First-principles data

Within DFT (PBEsol), the SnRbCl2I (001) surface [#11] (film thickness 8.2 Å) is found to have a surface energy per unit area of 0.06 J m⁻².

Within PET-OMat-S (machine-learned potential), the (110) surface of TaRu3Si2 [P4/mmm] (8.2 Å film) is found to have a surface energy per unit area of 2.05 J m⁻².